crystal	symmetry	system	method	remark	result
Ag1 La2 Si1	Pmmm, #47	-	MACE-MPA-0 (machine-learned potential)	doubtful: it relaxed to a cell whose proportions differ from the given one's by over 8%; without LO-TO splitting	highest phonon wavenumber at q = 0 (without LO–TO splitting) 172 cm⁻¹
Al2 La2 Sr1	Cmmm, #65	-	HISS	-	theoretical Eg 0.00 eV
Ga4 V2 Zn1	I4/mmm, #139	using the MgV2Ga4 cell parameters	DFT-PBEsol	-	DOS near EF (about ±0.2 eV) 0.486 states/eV per atom
L12 Ni3Sn	Pm-3m, #221	[001] axis strained uniaxially by -0.8%	hybrid DFT (HSE06)	without LO-TO splitting	highest phonon wavenumber at q = 0 (without LO–TO splitting) 260 cm⁻¹
ordered Ti2Sn0.5Ge0.5AsTe2	I-42m, #121	pressurized to 3 GPa	r2SCAN+D3(BJ)	-	V/N 19.5 Å³/atom
Ba1 Mg1 Te2	R3m, #160	-	MGGAC	doubtful	average electron effective mass 0.66 m_e
BaSr2O3	P-3m1	-	DFT-PBEsol	-	average electron effective mass 0.53 m_e
Ba1 S2 Te1	P4mm, #99	-	DFT (r2SCAN)	-	DOS near EF (about ±0.4 eV) 0.149 states/eV per atom; frequency of the highest optical mode at Γ in the computed cell 251.0 cm⁻¹
Au3Ni	P63/mmc	-	MACE-MPA-0 (machine-learned potential)	-	V/N 16.3 Å³/atom
Cs2 Pb2 Se4 Sr1	C2/m, #12	-	r2SCAN+rVV10	-	E_form -1.29 eV atom⁻¹
LaTaNbAu2	I-4m2	-	DFT-PBEsol	-	DOS near EF (about ±0.2 eV) 1.218 states/eV per atom
Cu1 Mg1 Ru1 Si1	F-43m, #216	-	SevenNet-0 (machine-learned potential)	-	frequency of the lowest Γ-point optical mode (negative values denote imaginary frequencies) 116.1 cm⁻¹